| Compound | Case | Method | Remark | Result |
|---|---|---|---|---|
| one F atom replacing one O atom in a-Ga2O3 | O site originally coordinated by three Ga at 1.90, 1.90 and 1.98 Å, Fermi level at the CBM, relative to ½F2 and ½O2 | r²SCAN | a learned potential made the glass; not checked against measurements; one site in one model | formation energy (charge +1) 0.00 eV; formation energy (charge -1) 0.34 eV |
| Al(CH3)2Cp adsorbed on Al/Sc-terminated Al3Sc(111) | - | RPBE//rev-vdW-DF2 | the same calculation in rev-vdW-DF2 missed its lab check | formation energy (against Al(CH3)2Cp(g)) 0.02 eV; formation energy (against Al(s), CH4(g) and H2(g)) 7.83 eV |
| cyclo[C(CHCH2)CHCH(O)CHCHCH] adsorbed on Mo(111) | - | rev-vdW-DF2 | this method missed its lab check | formation energy (against CH4(g), H2O(g) and H2(g)) 5.61 eV |
| surface-bound Al(CH3)3Cl on aluminum-terminated Al3Ti(110) | - | RPBE//rev-vdW-DF2 | the same calculation in rev-vdW-DF2 missed its lab check | formation energy (against Al(s), CH4(g), HCl(g) and H2(g)) 0.96 eV |
| O-site F dopant in a-InGaZnO4 (270 K/ps quench) | on the oxygen site formerly bound to gallium at 1.83 Å, zinc at 2.02 Å and indium at 2.14 and 2.21 Å, Fermi energy at the conduction band edge, with respect to ½F2 and ½O2 | HSE06 (relaxed in HSE06) | a learned potential made the glass; not checked against measurements; one site in one model | formation energy (charge +1) -0.11 eV |
| PF2 adsorbed on Rh(111) | - | RPBE//rev-vdW-DF2 | the same calculation in rev-vdW-DF2 missed its lab check | formation energy (against HF(g), PH3(g) and H2(g)) -2.06 eV |
| CH3CH2CH2CH2 adsorbed on the Ru(10-15) surface | - | RPBE//rev-vdW-DF2 | the same calculation in rev-vdW-DF2 missed its lab check | formation energy (against CH4(g) and H2(g)) 2.91 eV |
| CH3CHOH adsorbed on Ir(111) precovered with 11.6 F per nm² | 1.03 nm² cell | rev-vdW-DF2 | this method missed its lab check on clean surfaces | formation energy (against CH4(g), H2O(g) and H2(g)) -0.10 eV; change in adsorption energy from the clean surface (positive if weaker) -1.24 eV |
| CCHCHCHC on the Ru/Si-terminated CsCl-type RuSi(110) surface | - | r2SCAN+rVV10//rev-vdW-DF2 | the same calculation in rev-vdW-DF2 missed its lab check | formation energy (against CH4(g) and H2(g)) 7.29 eV |
| NHN adsorbed on the nitrogen-terminated (10-11) face of epsilon-phase TaN | - | RPBE//rev-vdW-DF2 | the same calculation in rev-vdW-DF2 missed its lab check | formation energy (against NH3(g) and H2(g)) 0.19 eV |
| CH2 adsorbed on Ni(111) | - | RPBE//rev-vdW-DF2 | the same calculation in rev-vdW-DF2 missed its lab check | formation energy (against CH4(g) and H2(g)) 1.38 eV |
| a-Al2O3/a-InGaZnO4 interface with a nearby oxygen vacancy | 4.2 Å from interface 2 in a-Al2O3, coordinated by 3 Al, EF at the a-InGaZnO4 VBM, chemical potential referenced to O2 molecules | r²SCAN | one site in one model; not converged with the cell's size; not checked against measurements | formation energy (charge 0) 6.70 eV |
| interstitial H near the interface of amorphous HfO2 on amorphous InGaZn4O7 | 4.7 Å into the amorphous HfO2 from interface 1, bonded to 1 O at charge +1, bonded to 3 Hf at charge -1, Fermi level at the VBM of amorphous InGaZn4O7, against H2 molecules | r²SCAN | one site in one model; not checked against measurements | formation energy (charge +1) -2.90 eV; formation energy (charge -1) 3.20 eV |
| self-trapped holes (a peroxide at charge +2) in amorphous In-Ga-Zn oxide (In:Ga:Zn = 5:1:3) | on atoms within a few Å of an O site at the top of the valence band, originally bonded to Zn at 2.00 Å, In at 2.09 Å, In at 2.14 Å, Fermi level at the conduction band minimum, against the perfect film | HISS | a learned potential made the glass; not checked against measurements, and a related check on crystals missed; a single hole may be bound too weakly; one site in one model | formation energy (charge +1) 2.03 eV |
| cyclic fragment cyclo[C(CH3)CH2CH2CHCH] on the Si-terminated PtSi(011) slab (cell axes b < a < c) | - | r2SCAN+rVV10//rev-vdW-DF2 | the same calculation in rev-vdW-DF2 missed its lab check | formation energy (against CH4(g) and H2(g)) 4.41 eV |
| a-In-Ga-Zn-O (In:Ga:Zn = 2:1:1) containing an F_i defect | site occupied as fluoride at defect charge -1, F bound 1.99 Å from Ga and 2.19 Å from In, electron chemical potential at the CBM, ½F2 reference state | HSE06 (relaxed in HSE06) | a learned potential made the glass; not checked against measurements; one site in one model | formation energy (charge -1) -2.94 eV |
| a-In-Ga-Zn-O (In:Ga:Zn = 4:2:3) containing an Cl_i defect | site that at charge -1 holds Cl as chloride bridging three Zn cations at 2.39, 2.44 and 2.54 Å, Fermi energy at the conduction band bottom, half of one Cl2 molecule as reference | HSE06 | a learned potential made the glass; not checked against measurements; one site in one model | formation energy (charge -1) -0.62 eV |
| CCHCHCHCO adsorbed on Pt(111) | - | RPBE//rev-vdW-DF2 | the same calculation in rev-vdW-DF2 missed its lab check | formation energy (against CH4(g), H2O(g) and H2(g)) 7.43 eV |
| oxygen interstitial defect in a-Ga-Zn-O, Ga/Zn = 5/1 | at a site where it rests at charge 0 as a peroxide ion, with O bonded to Ga at 1.89 Å, and O bonded to Ga at 1.93 Å, Ga at 1.96 Å, Fermi level at the conduction band minimum, against ½O2 | DD-PBE0 | a learned potential made the glass; not checked against measurements, and a related check on crystals missed; a single hole may be bound too weakly; one site in one model | formation energy (charge -1) -0.34 eV |
| Ru(PF3)3 adsorbed on Al-terminated RuAl(100) | - | optB88-vdW//rev-vdW-DF2 | the same calculation in rev-vdW-DF2 missed its lab check; some starts fell apart, so it may be short-lived | formation energy (against Ru(s), HF(g), PH3(g) and H2(g)) -9.02 eV |
| NH adsorbed on the Al/Ir-terminated IrAl(110) surface | - | RPBE//rev-vdW-DF2 | the same calculation in rev-vdW-DF2 missed its lab check | formation energy (against NH3(g) and H2(g)) 0.40 eV |
| surface-bound CHOH on silicon-terminated TaSi2(10-12) | - | r2SCAN+rVV10//rev-vdW-DF2 | the same calculation in rev-vdW-DF2 missed its lab check; the surface itself rearranges | formation energy (against CH4(g), H2O(g) and H2(g)) 1.50 eV |
| nitrogen vacancy (V_N) in the vicinity of the Si3N4/Si(001) interface | 0.1 Å into the Si from interface 1, at a site bonded to 3 Si, Fermi level at the VBM of Si, against N2 molecules | r²SCAN | one site in one model; not checked against measurements | formation energy (charge +1) 3.57 eV; formation energy (charge 0) 3.67 eV; formation energy (charge -1) 4.22 eV |
| chain-C6 adsorbed on Si-terminated CoSi2(111) | chain-C6: a chain of bare carbon atoms | RPBE//rev-vdW-DF2 | the same calculation in rev-vdW-DF2 missed its lab check; the surface itself rearranges | formation energy (against CH4(g) and H2(g)) 13.33 eV |
| one added water molecule (whole or as two hydroxyls) in amorphous Ga-Zn oxide (Ga:Zn = 1:5) | mean over sites beside voids, Fermi level at the conduction band minimum, against water vapour | HISS | a learned potential made the glass; not checked against measurements, and a related check on crystals missed; without dispersion | formation energy (charge 0, as two hydroxyls) -1.45 eV; formation energy (charge 0, as a whole molecule) -0.66 eV |